First-principles data

At the PET-OMAD-S (machine-learned potential) level, Ga2Al3As2Sb3 in Cm shows a bulk modulus of 54 GPa.
According to PET-MAD-S 1.6 (machine-learned potential), SnSi5Ge2C4 in Pm has a bulk modulus of 111 GPa.
According to SevenNet-l3i5+D3(BJ) (machine-learned potential), Ba5Ta2Nb2O15 in P-3m1 has a bulk modulus of 118 GPa.
According to PET-OMAD-S (machine-learned potential), Ge3C in R3m has a bulk modulus of 96 GPa.